[r2SCAN+D3(BJ)-ATM] HfZrGeTiO8 in I-4: formation energy per atom = -3.12 eV atom⁻¹
[r2SCAN] Lu3Sc5Te in P-62m: formation energy per atom = -0.33 eV atom⁻¹